Within r2SCAN+rVV10, H2 adsorbed on β-Si3N4(0001) with 6.0 OH and 6.0 NH per nm², carrying the product of O-H* + Ru(EtCp)(dmpd) → O-Ru(EtCp)* + Hdmpd (1.50 nm² cell) (remark: includes a rearrangement of the surface; the reference surface relaxed to a lower form; the slab has a lower form) is found to have a d(H_ads–Ru_surf), shortest of 1.73 Å, a largest relative increase in intramolecular H–H bond length on adsorption of 15 % and a sum of the Bader net atomic charges over the adsorbed molecule of -0.02 e.

Within r2SCAN+rVV10, tricarbonyl(trimethylenemethane)ruthenium adsorbed on a full inhibitor layer of 1-hexene (bound by BuCHCH2 → C6H11* + ½ H2; 4.4 per nm²), less one molecule per cell, on clean Ru(0001) surface (1.57 nm² supercell) (remark: it binds more strongly between the inhibitors) is found to have a d(H_ads–Ru_surf), shortest of 2.64 Å, a precursor Ru height relative to the top of the undisturbed layer (highest heavy atom) of -1.8 Å and a sum of the Bader net atomic charges over the adsorbed molecule of -0.07 e.